compound, space group, theory, remark, ΔE_f [eV atom⁻¹]
C15 HfNi2, -, LDA, -, -0.52
SbSnPS6, #146, PBEsol+D3(BJ), doubtful: it includes the strain energy of another functional's geometry, -0.30
Hf2TaGe2, P4/mbm, HSE06, -, -0.74
Zr2WTi2C5, #160, PBEsol, -, -0.71